## RuCoNiSi$_6$ [P3m1, trigonal]
PBE results
V/N: 14 Å³ per atom